| Compound | System | Theory | Remark | Result |
|---|---|---|---|---|
| reaction Si(CH3)3(OCH(CH2N(CH3)2)(CH3))* → Si(CH3)2(OCH(CH2N(CH3)2)(CH3))* + CH3* on Cu(111) | - | optB88-vdW//rev-vdW-DF2 | the same calculation in rev-vdW-DF2 missed its lab check | activation barrier from the adsorbed reactant 1.86 eV; energy of the transition state relative to the gas-phase reactant 0.70 eV |
| reaction AlH3(N(CH3)3)* → AlH2(N(CH3)3)* + H* on Rh(111) precovered with 2.5 Me-amd per nm² | 1.57 nm² cell, Me-amd: N,N'-dimethylacetamidinate | RPBE//rev-vdW-DF2 | it may split as it lands | activation barrier from the adsorbed reactant 0.10 eV |
| surface reaction CH2C_ads → CH2_ads + C_ads at the Co/Si-terminated (110) surface of CoSi2 | - | RPBE//rev-vdW-DF2 | - | activation barrier from the adsorbed reactant 1.59 eV |
| AlClF2(ads) → AlF2(ads) + Cl(ads) on RuAl(110) with mixed Al/Ru termination | - | optB88-vdW//rev-vdW-DF2 | the same calculation in rev-vdW-DF2 missed its lab check | activation barrier from the adsorbed reactant 0.14 eV; energy of the transition state relative to the gas-phase reactant -1.89 eV |
| AlF(ads) → Al(ads) + F(ads) on NiAl(100) (Al termination) | - | RPBE//rev-vdW-DF2 | - | activation barrier from the adsorbed reactant 0.78 eV; energy of the transition state relative to the gas-phase reactant -1.56 eV |
| the reaction CHNH2* → NH2* + CH* on Al-terminated Ni2Al3(10-11) | - | RPBE//rev-vdW-DF2 | - | activation barrier from the adsorbed reactant 0.92 eV |
| reaction Ru(cymene)(tmm)* → Ru(cymene)* + tmm* on Ru(0001) precovered with 7.5 O per nm² | 1.59 nm² cell, cymene: p-cymene, tmm: trimethylenemethane | RPBE//rev-vdW-DF2 | only an estimate, as no saddle converged; the reactant is unbound in this method, so this means little | activation barrier from the adsorbed reactant 0.20 eV |
| reaction HfH(cyclo[CCHCHCHCH])Cp(NH)Cl* → HfHCp(NH)Cl* + cyclo[CCHCHCHCH]* on Hf/N-terminated HfN(100) | - | r2SCAN+rVV10//rev-vdW-DF2 | the same calculation in rev-vdW-DF2 missed its lab check; the saddle has no imaginary mode on a rigid slab | activation barrier from the adsorbed reactant 1.74 eV |